{"compound": "As₂BaCeO₈", "space_group": "P3̄, No. 147", "method": "DFT-r2SCAN", "formation energy [eV per atom]": -2.3}
{"compound": "terbium aluminum germanide Tb₂AlGe₃", "space_group": "Pnma, No. 62", "method": "DFT-r2SCAN", "formation energy [eV per atom]": -0.7}
{"compound": "intermetallic LaCu₃Al₂", "space_group": "Cmcm, No. 63", "method": "DFT-r2SCAN", "formation energy [eV per atom]": -0.4}
{"compound": "yttrium copper aluminum germanide YCu₂AlGe", "space_group": "I4mm, No. 107", "method": "DFT-r2SCAN", "formation energy [eV per atom]": -0.5}
{"compound": "intermetallic Ba₂PtAu", "space_group": "Amm2, No. 38", "method": "DFT-r2SCAN", "formation energy [eV per atom]": -0.8}
{"compound": "Hf2ZrPd4As4", "space_group": "Pm", "method": "DFT-r2SCAN", "formation energy [eV per atom]": -0.9}
{"compound": "FOP", "space_group": "Pna2₁, No. 33", "method": "r2SCAN+rVV10", "formation energy [eV per atom]": -2.0}
{"compound": "intermetallic CaCu₂Al₂", "space_group": "I4/mmm, No. 139", "method": "DFT-r2SCAN", "formation energy [eV per atom]": -0.3}